Calculated properties

With PET-OMAD-S (machine-learned potential), we obtain for ordered CdS0.4Te0.6 (space group I-4m2) an elastic stiffness constant C44 of 20.21 GPa, a Poisson's ratio (Voigt–Reuss–Hill average) of 0.359, a polycrystalline longitudinal elastic wave velocity vl of 3.450 km s⁻¹, a transverse sound velocity vt of the polycrystalline aggregate of 1.619 km s⁻¹ and a Debye temperature derived from elastic moduli of 174.4 K.
Calculations on Hg1 In1 Y3 Zn1 (space group I4/mmm) with HSE yield a DOS within ~0.4 eV of EF of 0.561 states/eV per atom and a highest zone-center phonon frequency of the computed cell of 173.2 cm⁻¹.
Calculations on C1 Hf3 O2 (space group I4/mmm) (same cell size and shape as Hf3CN2) with GGA-PBEsol yield a DOS within ~0.2 eV of EF of 0.402 states/eV per atom, an intraband plasma frequency ωp (isotropic average) of 7.672 eV, a basal-plane Drude plasma energy ħω_p of 7.599 eV, a ħω_p,c of 7.817 eV, a ρ0λ averaged over transport directions of 6.976 10⁻¹⁶ Ω m² and a basal-plane resistivity scaling figure of merit (ρ0λ) of 7.210 10⁻¹⁶ Ω m².
With r²SCAN, we obtain for MgCdZn2S4 (space group I-4) a static k value of 8.1.
Calculations on Hg3 Pb1 S3 Te1 (space group Pmn21) with HSE yield a calculated direct gap Eg,dir of 1.435 eV and a hole conductivity effective mass (directional harmonic mean) of 0.592 m0.
Calculations on In1 Ni2 Pd1 (space group P4/mmm) with r²SCAN (remark: doubtful) yield a Fermi-surface average of vF of 3.070 10⁵ m/s.
Calculations on BaMg6Al2 (space group P4/mmm) with PET-OMat-S (machine-learned potential) yield a formation energy per atom of -0.08 eV/atom.
With SevenNet-l3i5 (machine-learned potential), we obtain for ordered Cd0.25Zn0.75Te (space group R3m) (+1.5% uniaxial strain parallel to [11-20]) a strain energy Es of 0.995 meV per atom and an applied uniaxial stress (σ > 0 for tension) of 0.683 GPa.
Calculations on MnTe (space group Cmc21) (+1.2% biaxial strain in the (100) plane) with HSE yield a net magnetization of 0.00 Bohr magnetons per atom.
Calculations on Al6 Hf1 V1 (space group P4/mmm) with r2SCAN-L yield a DOS within ~0.2 eV of EF of 0.285 states/eV per atom.
With HSE, we obtain for ordered PdIn0.5Ga0.5 (space group P4/mmm) a lowest ω_opt(Γ) (< 0 if imaginary) of 71.77 cm⁻¹.
With r2SCAN+D3(BJ)-ATM, we obtain for Ba1 Bi2 O4 (space group C2/m) a calculated E_gap of 3.13 eV.